Crystal, Symmetry, Functional, Mean altermagnetic splitting ⟨ΔE⟩ (GGA-PBE) [eV], Maximal altermagnetic spin-splitting energy at the GGA-PBE level [eV], Maximum site-resolved magnetic moment calculated with PBE [μB]
CsMn2SbS, I4mm, "PBE, unrelaxed", 0.202, 0.57, 3.62